DFT results

amorphous InZnO_x (In/Zn = 1/2), O atom (bonded to 1 In and 3 Zn; 3.86 Å from the defect) at interstitial H (charge -1; as H on metal; nearest metals Zn at 1.7 Å, In at 2.0 Å, Zn at 2.7 Å, In at 2.8 Å and Zn at 2.9 Å)
functional: LAK on r²SCAN geometries
remark: such values missed their lab check; a learned potential made the glass; usually not the lowest form at this charge; includes a lasting rearrangement of the glass
quadrupole coupling C_Q of ¹⁷O: 1.31 MHz

amorphous In-Zn oxide (In:Zn = 2:1), O atom (bonded to 3 In and 1 Zn at 2.05 to 2.57 Å), defect-free, quenched sample 4
functional: r²SCAN with semicore states
remark: such values missed their lab check; a learned potential made the glass
quadrupole coupling C_Q of ¹⁷O: -3.30 MHz